Task: estimate the HSE06 hybrid DFT result for the Ca–H complex (Ca_{Ga}–H_{i}) in monoclinic Ga2O3 (charge +1, spin 1/2, on the Ga site with 6 O at a mean 2.00 Å, about C1 symmetry, nucleus: Ca with 6 O at 2.14 to 2.31 Å, part of the defect, 2.31 Å from the atom with the most spin) (remark: the isotropic part lacks core polarization).
Answer: ⁴³Ca hyperfine tensor eigenvalue of smallest absolute value 1.20 MHz, intermediate-magnitude principal value of the ⁴³Ca hyperfine tensor 2.65 MHz and principal ⁴³Ca hyperfine coupling largest in magnitude 2.75 MHz